Task: estimate the HSE06 on r²SCAN geometries result for an O atom (bonded to 1 In and 2 Zn at 1.87 to 2.05 Å) in amorphous InGaZnO4 (cooled at 270 K/ps) (defect-free, quenched sample 6) (remark: such values missed their lab check; a learned potential made the glass).
Answer: nuclear quadrupole coupling constant C_Q of ¹⁷O 3.99 MHz